Calculated properties

RPBE//rev-vdW-DF2 predicts that CH$_{3}$(ads) on Al$_{3}$Sc(111) with Al/Sc termination (remark: the same calculation in rev-vdW-DF2 missed its lab check) has a binding energy to the surface (negative if bound) of -1.66 eV and a formation energy relative to CH$_{4}$(g) and H$_{2}$(g) of 0.72 eV.

rev-vdW-DF2//r2SCAN+rVV10 gives Ti(OMe)4 adsorbed on Si(100)-(2×1), with one Cl on each dimer atom (not dissociated, surface concentration 0.85E14 cm-2) (remark: not checked against measurements; counts from the monomer, though the vapour can be largely dimers; at best metastable, as a reacted form is lower in r2SCAN+rVV10) a ΔE$_{ads}$ (negative means binding) of -0.45 eV.